{"formula": "aqueous conversion of [Mn(C6H4O2)2(H2O)]²⁻ (trigonal bipyramidal, sextet, ligand bound by 4 phenolic O) to [Mn(C6H4O2)2]²⁻ (tetrahedral, sextet, ligand bound by 4 phenolic O)", "case": "balanced by liquid water; ligand, in any protonation state: catecholate", "xc": "ωB97M-V/SMD//B3LYP-D4 with 12 explicit outer waters and a learned potential's vibrations", "remark": "not checked against measurements; unsure by about 10 kJ/mol", "standard free energy change ΔG° at 25 °C [kJ/mol]": 30.0}
{"formula": "non-crystalline In-Zn oxide of metal composition In:Zn = 1:2", "case": "O atom (of a hydroxyl; neighbours Zn at 1.95 Å (which has 4 O), Zn at 1.97 Å (4 O), Zn at 2.03 Å (4 O); H at 1.028 Å; 1.03 Å from the defect) at interstitial H (charge +1; as a hydroxyl; nearest metals Zn at 2.3 Å, Zn at 2.4 Å, Zn at 2.6 Å, Zn at 2.6 Å and Zn at 2.6 Å), 1 eV broadening, energy scale calibrated to ZnO's measured peak", "xc": "r2SCAN with a full core hole", "remark": "not checked against measurements; a learned potential made the glass", "σ_peak (O K-edge absorption, 1st of 2 peaks) [Mb]": 1.00, "σ_peak (O K-edge, 2nd of 2 peaks) [Mb]": 1.41}
{"formula": "ScF3(100) at its fivefold site", "case": "ligand transfer F* + BBr3 → Br* + BFBr2, which hands Br to a top Sc atom (originally bonded to 5 F), 1.62 nm² cell", "xc": "r2SCAN+rVV10", "remark": "the saddle covers only a later part of the step", "zero-point energy contribution to the activation energy from the adsorbed state [eV]": 0.00, "change in zero-point energy from the separated reactants to the transition state [eV]": 0.02}
{"formula": "(101)-oriented alpha-cristobalite SiO2 with 4.9 Q3 Si-OH surface sites per nm²", "case": "band of the Si-O stretch of OH bonded to Si (mixed with the bend of OH bonded to Si; motion of the slab's own bonds; the lower in wavenumber of 2 such; one mode per cell) at the reacting site after the step O-HfCl3* + iPrOH → O-HfCl2(OiPr)* + HCl (earlier: HfCl4 binds at O-H and loses Cl as HCl), 1.6 nm² cell", "xc": "r2SCAN+rVV10", "remark": "not checked against measurements; the product may have lower forms", "IIR per cell (E ⊥ surface) [km/mol]": 73}